| formula | system | theory | remark | trap energy ET − EV for the +1/-1 transition, with respect to the a-SiO2 valence band [eV] |
|---|---|---|---|---|
| H_i near the SiO2/GaN interface, both polar faces of GaN | in GaN, 4.8 Å from interface 2 on its N face (000-1) facing SiO2, relaxed with 1 N bond(s) at charge +1 and 3 Ga bond(s) at charge -1 | hybrid DFT (HSE06) | one site in one model; this method missed its lab check | 3.91 |